Relaxed structures from a DFT study of N substituting for O at the (100) twin boundary in monoclinic HfO2

They can include metastable forms and reference structures, such as a clean host or a free molecule. Learned potentials proposed many of the starting structures, and made any amorphous part.

A periodic cell (Hf96NO191, charge -1), relaxed in r2SCAN:
288
Lattice="10.3634 5.2949 0 0 10.5898 0 0 0 30.2967" pbc="T T T"
O 1.307 1.31 0.253
O 1.281 3.955 0.262
O 6.456 3.954 0.266
O 1.308 6.601 0.265
O 6.492 6.601 0.267
O 1.281 9.246 0.251
O 6.46 9.249 0.265
O 6.492 11.897 0.262
Hf 2.802 2.654 1.141
Hf 4.964 5.305 1.138
Hf 10.141 5.309 1.136
Hf 7.994 7.945 1.145
Hf 4.964 10.596 1.145
Hf 10.15 10.598 1.136
Hf 7.984 13.245 1.14
Hf 2.8 7.967 1.153
O 3.467 4.371 2.18
O 4.302 7.018 2.189
O 9.469 6.998 2.178
O 3.468 9.676 2.183
O 8.656 9.658 2.19
O 4.313 12.319 2.183
O 9.483 12.308 2.181
O 8.64 14.955 2.182
O 0.888 10.553 2.815
O 1.716 2.622 2.865
O 0.876 5.266 2.868
O 6.049 5.264 2.874
O 1.705 7.918 2.871
O 6.896 7.912 2.877
O 6.069 10.559 2.869
O 6.903 13.202 2.874
Hf 2.37 4.356 3.926
Hf 7.551 4.362 3.93
Hf 0.221 7.006 3.926
Hf 5.396 7.011 3.931
Hf 7.562 9.656 3.932
Hf 5.4 12.299 3.934
Hf 0.247 1.681 3.956
Hf 2.352 9.681 3.965
O 3.92 2.994 4.783
O 3.843 5.643 4.791
O 8.99 5.657 4.786
O 3.925 8.287 4.803
O 9.11 8.294 4.805
O 3.909 10.929 4.773
O 9.038 10.944 4.789
O 9.114 13.6 4.778
O 1.26 3.159 5.312
O 1.335 5.772 5.314
O 6.498 5.786 5.319
O 1.258 8.377 5.322
O 6.44 8.433 5.314
N 1.339 11.054 5.302
O 6.536 11.079 5.318
O 6.434 13.726 5.313
Hf 2.774 1.737 6.15
Hf 10.203 15.052 6.144
Hf 4.949 4.413 6.182
Hf 2.805 7.063 6.176
Hf 7.99 7.065 6.178
Hf 4.963 9.716 6.179
Hf 10.144 9.713 6.176
Hf 8.006 12.383 6.181
O 3.439 3.546 7.223
O 4.322 6.177 7.224
O 9.483 6.18 7.242
O 3.451 8.819 7.228
O 8.628 8.827 7.228
O 4.314 11.462 7.223
O 9.507 11.475 7.223
O 8.622 14.128 7.215
O 1.738 1.753 7.948
O 0.845 4.399 7.938
O 6.029 4.402 7.935
O 1.74 7.042 7.94
O 6.907 7.056 7.934
O 6.04 9.7 7.935
O 6.916 12.345 7.928
O 0.84 9.685 7.953
Hf 7.562 14.107 8.945
Hf 0.215 0.865 8.961
Hf 2.373 3.511 8.952
Hf 0.217 6.162 8.964
Hf 5.397 6.161 8.963
Hf 2.368 8.809 8.962
Hf 7.552 8.81 8.964
Hf 5.395 11.459 8.953
O 3.928 2.154 9.841
O 3.843 4.801 9.844
O 9.023 4.801 9.849
O 3.927 7.448 9.844
O 9.107 7.45 9.844
O 3.842 10.096 9.841
O 9.023 10.098 9.842
O 9.11 12.743 9.84
O 1.255 2.293 10.371
O 1.331 4.942 10.363
O 6.512 4.945 10.361
O 1.257 7.588 10.366
O 6.438 7.59 10.366
O 1.332 10.236 10.371
O 6.511 10.238 10.363
O 6.44 12.885 10.358
Hf 4.968 3.579 11.214
Hf 2.806 6.225 11.219
Hf 7.987 6.226 11.219
Hf 4.963 8.876 11.219
Hf 10.146 8.874 11.218
Hf 2.804 11.524 11.217
Hf 7.985 11.525 11.216
Hf 10.146 14.17 11.219
O 3.462 2.684 12.277
O 4.312 5.33 12.277
O 9.492 5.331 12.28
O 3.459 7.978 12.277
O 8.641 7.978 12.278
O 4.31 10.625 12.277
O 9.492 10.627 12.276
O 8.64 13.273 12.277
O 1.718 0.922 12.968
O 0.871 3.57 12.967
O 6.054 3.57 12.965
O 1.718 6.216 12.966
O 6.899 6.218 12.967
O 0.87 8.864 12.968
O 6.053 8.865 12.966
O 6.897 11.513 12.965
Hf 2.377 2.641 14.01
Hf 0.211 5.288 14.01
Hf 5.393 5.288 14.011
Hf 2.376 7.935 14.011
Hf 7.558 7.936 14.011
Hf 0.212 10.583 14.012
Hf 5.393 10.583 14.011
Hf 7.558 13.231 14.011
O 3.87 3.992 14.882
O 3.9 6.639 14.882
O 9.082 6.64 14.883
O 3.869 9.287 14.882
O 9.051 9.287 14.883
O 3.901 11.935 14.883
O 9.082 11.935 14.882
O 9.051 14.582 14.883
O 1.309 1.347 15.422
O 1.279 3.994 15.421
O 6.461 3.993 15.421
O 1.309 6.641 15.421
O 6.491 6.641 15.421
O 1.279 9.289 15.422
O 6.461 9.289 15.421
O 6.491 11.936 15.421
Hf 4.967 2.642 16.277
Hf 2.802 5.289 16.277
Hf 7.984 5.29 16.277
Hf 4.967 7.937 16.277
Hf 10.149 7.937 16.277
Hf 2.802 10.585 16.277
Hf 7.984 10.585 16.277
Hf 10.149 13.232 16.277
O 3.467 3.574 17.337
O 4.303 6.222 17.337
O 9.485 6.222 17.337
O 3.467 8.869 17.337
O 8.648 8.869 17.337
O 4.303 11.517 17.337
O 9.485 11.517 17.337
O 8.648 14.164 17.337
O 0.866 2.686 18.025
O 1.722 5.333 18.024
O 6.904 5.333 18.024
O 0.866 7.981 18.024
O 6.048 7.981 18.024
O 1.722 10.629 18.025
O 6.904 10.628 18.024
O 6.048 13.276 18.024
Hf 0.215 0.935 19.07
Hf 2.372 3.583 19.07
Hf 0.215 6.23 19.07
Hf 5.397 6.23 19.07
Hf 2.372 8.878 19.07
Hf 7.554 8.878 19.07
Hf 5.397 11.525 19.07
Hf 7.554 14.173 19.07
O 3.845 2.299 19.94
O 3.924 4.946 19.94
O 9.106 4.946 19.94
O 3.845 7.593 19.94
O 9.027 7.593 19.94
O 3.924 10.241 19.94
O 9.106 10.241 19.94
O 9.027 12.888 19.94
O 1.333 2.157 20.46
O 1.254 4.804 20.46
O 6.436 4.804 20.46
O 1.333 7.452 20.46
O 6.515 7.452 20.46
O 1.254 10.099 20.46
O 6.436 10.099 20.46
O 6.515 12.746 20.46
Hf 4.963 3.519 21.33
Hf 2.807 6.167 21.33
Hf 7.988 6.167 21.33
Hf 4.963 8.814 21.33
Hf 10.144 8.814 21.33
Hf 2.807 11.461 21.33
Hf 7.988 11.461 21.33
Hf 10.144 14.109 21.33
O 3.452 4.413 22.37
O 8.633 4.413 22.37
O 4.317 7.06 22.37
O 9.499 7.06 22.369
O 3.452 9.708 22.369
O 8.633 9.708 22.37
O 4.318 12.355 22.37
O 9.499 12.355 22.37
O 1.724 0.885 23.071
O 0.863 3.532 23.071
O 6.045 3.532 23.072
O 1.724 6.18 23.071
O 6.906 6.179 23.071
O 0.863 8.827 23.071
O 6.045 8.827 23.072
O 6.906 11.475 23.072
Hf 0.215 1.78 24.119
Hf 2.372 4.427 24.119
Hf 7.553 4.426 24.119
Hf 0.215 7.074 24.119
Hf 5.397 7.074 24.119
Hf 2.372 9.722 24.119
Hf 7.554 9.721 24.119
Hf 5.397 12.369 24.119
O 3.847 3.142 24.981
O 3.922 5.789 24.981
O 9.103 5.79 24.98
O 3.847 8.437 24.981
O 9.028 8.437 24.98
O 3.923 11.084 24.98
O 9.104 11.084 24.981
O 9.028 13.731 24.979
O 1.335 3.001 25.5
O 1.253 5.648 25.501
O 6.433 5.647 25.5
O 1.335 8.295 25.5
O 6.516 8.294 25.501
O 1.252 10.943 25.499
O 6.434 10.942 25.501
O 6.516 13.589 25.501
Hf 2.807 1.715 26.377
Hf 4.962 4.362 26.38
Hf 2.807 7.011 26.379
Hf 7.987 7.01 26.379
Hf 4.963 9.657 26.38
Hf 10.144 9.659 26.379
Hf 7.988 12.305 26.38
Hf 10.143 14.953 26.377
O 4.314 2.612 27.418
O 3.456 5.261 27.419
O 8.634 5.258 27.415
O 4.314 7.908 27.419
O 9.496 7.908 27.415
O 3.455 10.555 27.416
O 8.636 10.554 27.418
O 9.496 13.202 27.416
O 1.709 1.723 28.1
O 0.878 4.373 28.105
O 6.059 4.368 28.105
O 1.71 7.018 28.105
O 6.888 7.016 28.104
O 0.877 9.666 28.1
O 6.06 9.664 28.105
O 6.89 12.311 28.105
Hf 0.212 2.656 29.169
Hf 2.377 5.306 29.174
Hf 7.557 5.303 29.171
Hf 0.213 7.951 29.171
Hf 5.393 7.952 29.176
Hf 2.375 10.598 29.171
Hf 7.556 10.597 29.174
Hf 5.392 13.244 29.173
O 3.869 3.953 30.02
O 3.901 6.602 30.026
O 9.079 6.604 30.004
O 3.871 9.249 30.019
O 9.052 9.247 30.025
O 3.9 11.893 30.023
O 9.083 11.892 30.02
O 9.046 14.539 30.018

A periodic cell (Hf96NO191, charge -1), relaxed in r2SCAN:
288
Lattice="10.3634 5.2949 0 0 10.5898 0 0 0 30.2967" pbc="T T T"
O 1.307 1.304 0.251
O 1.28 3.957 0.253
O 6.459 3.953 0.267
O 1.306 6.602 0.262
O 6.49 6.602 0.265
O 1.279 9.249 0.265
O 6.458 9.25 0.262
O 6.494 11.896 0.266
Hf 2.809 2.661 1.136
Hf 4.957 5.297 1.145
Hf 7.987 7.949 1.145
Hf 2.801 7.951 1.136
Hf 4.967 10.597 1.14
Hf 10.149 10.596 1.141
Hf 7.987 13.248 1.138
Hf 10.151 5.32 1.153
O 3.482 4.35 2.178
O 4.294 7.011 2.189
O 9.483 7.029 2.183
O 3.468 9.661 2.182
O 8.637 9.671 2.183
O 4.311 12.308 2.182
O 9.484 12.314 2.18
O 8.649 14.961 2.189
O 1.699 2.611 2.815
O 0.871 5.269 2.865
O 6.055 5.265 2.877
O 1.712 7.914 2.868
O 6.882 7.912 2.869
O 0.882 10.565 2.871
O 6.048 10.554 2.873
O 6.902 13.206 2.874
Hf 7.555 4.363 3.931
Hf 0.217 7.003 3.926
Hf 5.389 7.008 3.932
Hf 2.366 9.654 3.927
Hf 7.55 9.651 3.935
Hf 5.4 12.305 3.93
Hf 0.235 1.738 3.965
Hf 2.34 4.328 3.956
O 3.961 3.009 4.786
O 3.841 5.646 4.805
O 9.026 5.64 4.803
O 3.913 8.296 4.789
O 9.042 8.281 4.773
O 9.031 10.936 4.783
O 3.837 10.952 4.778
O 9.108 13.585 4.791
N 1.249 3.111 5.302
O 1.328 5.807 5.312
O 6.511 5.785 5.314
O 1.253 8.419 5.314
O 6.415 8.431 5.318
O 1.33 11.024 5.322
O 6.517 11.079 5.313
O 6.453 13.728 5.319
Hf 2.749 1.815 6.144
Hf 10.177 9.679 6.15
Hf 4.961 4.418 6.178
Hf 2.807 7.066 6.176
Hf 7.989 7.069 6.179
Hf 4.945 9.736 6.181
Hf 8.003 12.356 6.182
Hf 10.146 15.005 6.176
O 3.468 3.533 7.242
O 4.323 6.18 7.228
O 9.5 6.171 7.228
O 3.445 8.827 7.223
O 8.638 8.814 7.223
O 4.329 11.48 7.215
O 9.513 11.489 7.223
O 8.629 14.119 7.224
O 0.85 4.4 7.948
O 6.044 4.408 7.934
O 1.743 7.047 7.937
O 6.912 7.053 7.935
O 0.848 9.689 7.94
O 6.036 9.697 7.928
O 6.922 12.344 7.935
O 1.748 1.742 7.953
Hf 5.389 11.46 8.945
Hf 0.22 0.867 8.962
Hf 2.373 3.513 8.961
Hf 0.215 6.158 8.952
Hf 5.399 6.162 8.964
Hf 2.371 8.809 8.964
Hf 7.556 8.811 8.953
Hf 7.555 14.104 8.963
O 3.929 2.154 9.849
O 3.845 4.802 9.844
O 9.024 4.8 9.844
O 9.11 7.448 9.841
O 3.929 7.45 9.842
O 3.842 10.096 9.84
O 9.024 10.097 9.841
O 9.109 12.743 9.844
O 1.256 2.293 10.371
O 1.334 4.941 10.371
O 6.514 4.943 10.366
O 1.258 7.59 10.363
O 6.441 7.59 10.363
O 1.332 10.235 10.366
O 6.512 10.237 10.358
O 6.439 12.888 10.361
Hf 4.965 3.579 11.219
Hf 2.805 6.227 11.218
Hf 7.989 6.228 11.219
Hf 4.967 8.877 11.216
Hf 10.148 8.876 11.217
Hf 2.806 11.523 11.219
Hf 7.984 11.521 11.214
Hf 10.146 14.167 11.219
O 3.46 2.683 12.28
O 4.311 5.331 12.278
O 9.493 5.33 12.277
O 3.46 7.98 12.276
O 8.642 7.978 12.277
O 4.311 10.625 12.277
O 9.49 10.626 12.277
O 8.64 13.273 12.277
O 1.718 0.921 12.968
O 0.87 3.569 12.968
O 6.053 3.57 12.967
O 1.718 6.217 12.966
O 6.899 6.218 12.966
O 0.871 8.863 12.966
O 6.054 8.865 12.965
O 6.898 11.513 12.964
Hf 2.376 2.641 14.012
Hf 0.211 5.288 14.01
Hf 5.394 5.288 14.011
Hf 2.377 7.936 14.01
Hf 7.559 7.936 14.011
Hf 0.212 10.583 14.011
Hf 5.394 10.583 14.011
Hf 7.559 13.23 14.011
O 3.87 3.992 14.883
O 3.901 6.64 14.883
O 9.082 6.639 14.882
O 3.87 9.287 14.882
O 9.051 9.287 14.883
O 3.901 11.935 14.883
O 9.082 11.934 14.883
O 9.052 14.582 14.882
O 1.309 1.346 15.422
O 1.279 3.994 15.422
O 6.461 3.993 15.421
O 1.309 6.641 15.421
O 6.491 6.641 15.421
O 1.28 9.289 15.421
O 6.461 9.288 15.421
O 6.491 11.936 15.421
Hf 4.968 2.642 16.277
Hf 2.802 5.29 16.277
Hf 7.984 5.289 16.277
Hf 4.968 7.937 16.277
Hf 10.149 7.937 16.277
Hf 2.803 10.585 16.277
Hf 7.984 10.584 16.277
Hf 10.149 13.232 16.277
O 3.467 3.574 17.337
O 4.303 6.222 17.337
O 9.485 6.222 17.337
O 3.467 8.869 17.337
O 8.648 8.869 17.337
O 4.303 11.517 17.337
O 9.485 11.517 17.337
O 8.649 14.164 17.337
O 0.866 2.686 18.025
O 1.722 5.334 18.025
O 6.904 5.333 18.024
O 0.866 7.981 18.024
O 6.048 7.981 18.024
O 1.722 10.628 18.024
O 6.904 10.628 18.024
O 6.048 13.276 18.024
Hf 0.216 0.935 19.07
Hf 2.373 3.583 19.07
Hf 0.216 6.23 19.07
Hf 5.397 6.23 19.07
Hf 2.373 8.878 19.07
Hf 7.554 8.878 19.07
Hf 5.397 11.525 19.07
Hf 7.554 14.173 19.07
O 3.845 2.299 19.94
O 3.925 4.946 19.94
O 9.106 4.946 19.94
O 3.845 7.594 19.94
O 9.027 7.593 19.94
O 3.925 10.241 19.94
O 9.106 10.241 19.94
O 9.027 12.888 19.94
O 1.333 2.157 20.46
O 1.255 4.804 20.46
O 6.437 4.804 20.46
O 1.333 7.452 20.46
O 6.515 7.452 20.46
O 1.255 10.099 20.46
O 6.436 10.099 20.46
O 6.515 12.746 20.46
Hf 4.963 3.519 21.33
Hf 2.807 6.167 21.33
Hf 7.989 6.167 21.33
Hf 4.963 8.814 21.33
Hf 10.145 8.814 21.33
Hf 2.807 11.462 21.33
Hf 7.989 11.461 21.331
Hf 10.145 14.109 21.33
O 3.452 4.413 22.369
O 8.634 4.413 22.37
O 4.318 7.061 22.369
O 9.499 7.06 22.369
O 3.452 9.708 22.37
O 8.633 9.708 22.37
O 4.318 12.355 22.369
O 9.499 12.356 22.37
O 1.725 0.885 23.071
O 0.863 3.532 23.071
O 6.045 3.532 23.071
O 1.725 6.18 23.071
O 6.907 6.179 23.072
O 0.863 8.827 23.071
O 6.045 8.827 23.072
O 6.907 11.474 23.072
Hf 0.215 1.779 24.119
Hf 2.373 4.427 24.119
Hf 7.554 4.426 24.119
Hf 0.216 7.075 24.119
Hf 5.397 7.074 24.119
Hf 2.372 9.722 24.119
Hf 7.554 9.721 24.119
Hf 5.397 12.369 24.119
O 3.848 3.143 24.98
O 3.923 5.79 24.98
O 9.104 5.789 24.981
O 3.847 8.437 24.981
O 9.028 8.436 24.98
O 3.923 11.084 24.979
O 9.104 11.085 24.981
O 9.029 13.732 24.981
O 1.335 3 25.499
O 1.253 5.648 25.5
O 6.435 5.647 25.501
O 1.335 8.295 25.501
O 6.516 8.294 25.501
O 1.252 10.942 25.5
O 6.434 10.942 25.501
O 6.518 13.589 25.5
Hf 2.807 1.715 26.377
Hf 4.964 4.363 26.379
Hf 2.807 7.011 26.379
Hf 7.988 7.01 26.38
Hf 4.963 9.657 26.38
Hf 10.144 9.658 26.377
Hf 7.989 12.305 26.38
Hf 10.144 14.953 26.379
O 4.317 2.611 27.414
O 3.455 5.261 27.415
O 8.637 5.261 27.419
O 4.314 7.907 27.418
O 9.495 7.908 27.416
O 3.455 10.554 27.416
O 8.637 10.554 27.418
O 9.495 13.204 27.419
O 1.71 1.724 28.1
O 0.878 4.37 28.1
O 6.063 4.369 28.104
O 1.709 7.02 28.105
O 6.891 7.017 28.105
O 0.877 9.666 28.105
O 6.061 9.664 28.105
O 6.892 12.311 28.105
Hf 0.212 2.655 29.171
Hf 2.375 5.303 29.169
Hf 7.558 5.305 29.176
Hf 5.394 7.95 29.174
Hf 0.211 7.953 29.174
Hf 2.375 10.598 29.171
Hf 7.559 10.597 29.173
Hf 5.394 13.246 29.17
O 3.872 3.957 30.004
O 3.898 6.6 30.025
O 9.08 6.601 30.019
O 3.868 9.245 30.02
O 9.051 9.246 30.023
O 3.905 11.891 30.018
O 9.082 11.895 30.02
O 9.05 14.544 30.026

A periodic cell (Hf96NO191, charge -1), relaxed in r2SCAN:
288
Lattice="10.3634 5.2949 0 0 10.5898 0 0 0 30.2967" pbc="T T T"
O 1.309 1.304 0.266
O 1.278 3.951 0.266
O 6.46 3.951 0.266
O 1.309 6.599 0.266
O 6.491 6.598 0.266
O 1.278 9.246 0.266
O 6.461 9.246 0.266
O 6.491 11.893 0.266
Hf 2.802 2.655 1.139
Hf 4.966 5.302 1.137
Hf 10.149 5.303 1.138
Hf 7.984 7.95 1.138
Hf 2.803 7.95 1.138
Hf 4.968 10.597 1.139
Hf 10.149 10.597 1.138
Hf 7.984 13.245 1.138
O 3.46 4.374 2.181
O 4.309 7.022 2.181
O 9.488 7.02 2.184
O 3.461 9.669 2.182
O 8.645 9.668 2.184
O 4.308 12.316 2.182
O 9.489 12.316 2.183
O 8.643 14.963 2.182
O 1.717 2.612 2.872
O 0.869 5.26 2.872
O 6.05 5.26 2.869
O 1.72 7.908 2.872
O 6.902 7.907 2.872
O 0.867 10.555 2.872
O 6.051 10.553 2.873
O 6.901 13.202 2.871
Hf 0.211 1.716 3.934
Hf 2.374 4.362 3.931
Hf 7.555 4.364 3.93
Hf 0.216 7.01 3.93
Hf 5.396 7.01 3.93
Hf 2.373 9.661 3.93
Hf 7.558 9.656 3.933
Hf 5.396 12.306 3.93
O 3.924 3.002 4.778
O 9.03 5.645 4.787
O 3.847 5.65 4.778
O 3.922 8.298 4.783
O 9.102 8.296 4.791
O 3.848 10.944 4.786
O 9.031 10.943 4.786
O 9.104 13.59 4.783
O 1.251 3.141 5.307
O 1.337 5.79 5.307
O 6.519 5.789 5.3
O 1.251 8.438 5.305
O 6.432 8.437 5.308
O 1.336 11.085 5.305
O 6.519 11.083 5.307
O 6.436 13.731 5.305
Hf 2.806 1.785 6.196
Hf 4.963 4.431 6.188
Hf 2.81 7.076 6.187
Hf 7.98 7.073 6.204
Hf 4.961 9.724 6.185
Hf 10.147 9.722 6.195
Hf 7.99 12.371 6.185
Hf 10.145 15.019 6.186
O 3.441 3.543 7.201
O 4.339 6.201 7.196
O 9.513 6.189 7.214
O 3.439 8.844 7.209
O 8.626 8.836 7.221
O 4.334 11.486 7.211
O 9.502 11.48 7.214
O 8.635 14.125 7.215
O 1.74 1.749 7.925
O 0.865 4.424 7.926
O 6.059 4.411 7.907
O 1.728 7.067 7.921
O 6.92 7.053 7.933
O 0.857 9.709 7.925
O 6.035 9.706 7.926
O 6.914 12.353 7.921
Hf 0.23 0.882 8.967
Hf 2.404 3.559 8.999
Hf 5.34 6.128 9.005
Hf 0.216 6.169 8.969
Hf 2.373 8.822 8.972
Hf 7.536 8.797 8.968
Hf 5.398 11.467 8.973
Hf 7.552 14.115 8.971
O 3.919 2.136 9.837
N 3.84 4.832 9.847
O 9.044 4.805 9.829
O 3.921 7.509 9.827
O 9.108 7.454 9.835
O 3.844 10.114 9.835
O 9.006 10.102 9.83
O 9.102 12.748 9.834
O 1.253 7.598 10.346
O 6.432 12.887 10.343
O 1.259 2.302 10.366
O 6.552 4.934 10.363
O 1.27 4.957 10.376
O 6.428 7.581 10.371
O 1.336 10.242 10.358
O 6.504 10.237 10.359
Hf 4.932 3.615 11.193
Hf 2.827 6.205 11.184
Hf 7.991 6.229 11.219
Hf 4.958 8.879 11.222
Hf 10.142 8.882 11.214
Hf 2.809 11.53 11.223
Hf 7.981 11.525 11.217
Hf 10.146 14.17 11.217
O 3.462 2.674 12.284
O 4.291 5.333 12.334
O 9.493 5.327 12.275
O 3.473 7.968 12.278
O 8.639 7.979 12.275
O 4.303 10.619 12.281
O 9.473 10.621 12.28
O 8.646 13.268 12.272
O 1.712 0.924 12.968
O 0.866 3.567 12.966
O 6.073 3.593 12.97
O 1.711 6.209 12.966
O 6.902 6.225 12.967
O 0.877 8.867 12.96
O 6.059 8.872 12.967
O 6.886 11.522 12.959
Hf 2.377 2.642 14.007
Hf 0.215 5.29 14.004
Hf 5.401 5.282 14.013
Hf 2.379 7.919 13.996
Hf 7.558 7.936 14.009
Hf 0.215 10.58 14.011
Hf 5.392 10.582 14.012
Hf 7.548 13.236 14.004
O 3.872 3.986 14.895
O 3.898 6.64 14.898
O 9.086 6.637 14.883
O 3.87 9.284 14.884
O 9.05 9.283 14.886
O 3.898 11.931 14.886
O 9.082 11.931 14.884
O 9.05 14.58 14.882
O 1.31 1.343 15.425
O 1.279 3.992 15.422
O 6.463 3.986 15.442
O 1.308 6.637 15.426
O 6.496 6.642 15.428
O 1.278 9.284 15.419
O 6.459 9.288 15.425
O 6.49 11.933 15.42
Hf 4.966 2.64 16.276
Hf 2.804 5.288 16.275
Hf 7.985 5.287 16.275
Hf 4.966 7.935 16.274
Hf 10.15 7.936 16.272
Hf 2.802 10.579 16.271
Hf 7.986 10.583 16.271
Hf 10.149 13.228 16.27
O 3.469 3.573 17.346
O 4.302 6.219 17.345
O 9.483 6.222 17.34
O 3.468 8.867 17.34
O 8.652 8.869 17.34
O 4.301 11.513 17.341
O 9.482 11.516 17.34
O 8.654 14.164 17.341
O 0.865 2.684 18.028
O 1.723 5.331 18.029
O 6.908 5.332 18.031
O 0.865 7.977 18.027
O 6.046 7.979 18.03
O 1.722 10.624 18.026
O 6.906 10.626 18.027
O 6.046 13.272 18.031
Hf 0.216 0.933 19.066
Hf 2.372 3.58 19.068
Hf 0.216 6.228 19.066
Hf 5.399 6.228 19.068
Hf 2.371 8.875 19.066
Hf 7.554 8.876 19.066
Hf 5.398 11.522 19.067
Hf 7.555 14.17 19.066
O 3.844 2.295 19.945
O 3.926 4.943 19.946
O 9.109 4.944 19.945
O 3.844 7.591 19.945
O 9.026 7.591 19.944
O 3.926 10.238 19.945
O 9.108 10.239 19.945
O 9.026 12.886 19.945
O 1.331 2.154 20.465
O 1.256 4.802 20.466
O 6.439 4.801 20.465
O 1.331 7.449 20.464
O 6.514 7.449 20.466
O 1.257 10.096 20.464
O 6.438 10.096 20.464
O 6.514 12.743 20.466
Hf 4.964 3.516 21.327
Hf 2.807 6.164 21.327
Hf 7.989 6.164 21.326
Hf 4.963 8.811 21.326
Hf 10.145 8.812 21.326
Hf 2.807 11.458 21.326
Hf 7.988 11.459 21.326
Hf 10.145 14.107 21.326
O 3.454 4.411 22.374
O 4.316 7.058 22.374
O 9.498 7.059 22.374
O 3.454 9.706 22.374
O 8.636 9.706 22.374
O 4.316 12.353 22.374
O 9.498 12.354 22.374
O 8.636 15.001 22.374
O 1.727 0.882 23.076
O 0.861 3.53 23.076
O 6.043 3.53 23.076
O 1.727 6.178 23.076
O 6.909 6.178 23.076
O 0.862 8.825 23.076
O 6.043 8.825 23.076
O 6.909 11.472 23.076
Hf 0.216 1.777 24.115
Hf 2.372 4.424 24.115
Hf 7.554 4.424 24.115
Hf 0.216 7.072 24.115
Hf 5.398 7.071 24.115
Hf 2.372 9.719 24.115
Hf 7.554 9.719 24.115
Hf 5.398 12.366 24.115
O 3.845 3.139 24.986
O 3.924 5.787 24.985
O 9.106 5.787 24.985
O 3.846 8.434 24.985
O 9.027 8.434 24.985
O 3.924 11.081 24.986
O 9.106 11.081 24.985
O 9.027 13.729 24.985
O 1.334 2.997 25.505
O 1.254 5.645 25.505
O 6.436 5.645 25.505
O 1.334 8.292 25.505
O 6.515 8.292 25.505
O 1.254 10.94 25.505
O 6.436 10.94 25.505
O 6.515 13.587 25.505
Hf 2.806 1.713 26.375
Hf 4.963 4.36 26.375
Hf 2.806 7.008 26.375
Hf 7.988 7.008 26.375
Hf 4.963 9.655 26.375
Hf 10.145 9.655 26.375
Hf 7.988 12.303 26.375
Hf 10.145 14.95 26.375
O 4.313 2.61 27.421
O 3.456 5.257 27.421
O 8.639 5.257 27.421
O 4.313 7.905 27.421
O 9.495 7.905 27.421
O 3.457 10.552 27.421
O 8.638 10.552 27.421
O 9.495 13.2 27.421
O 1.712 1.721 28.108
O 0.876 4.369 28.108
O 6.058 4.369 28.108
O 1.712 7.016 28.108
O 6.894 7.016 28.108
O 0.876 9.664 28.108
O 6.058 9.664 28.108
O 6.894 12.311 28.108
Hf 0.211 2.654 29.168
Hf 2.376 5.301 29.168
Hf 7.558 5.301 29.168
Hf 0.211 7.949 29.168
Hf 5.393 7.948 29.168
Hf 2.377 10.596 29.168
Hf 7.558 10.596 29.168
Hf 5.393 13.243 29.168
O 3.869 3.949 30.024
O 3.9 6.597 30.024
O 9.081 6.597 30.025
O 3.87 9.244 30.025
O 9.051 9.245 30.025
O 3.9 11.892 30.025
O 9.082 11.892 30.024
O 9.052 14.54 30.024
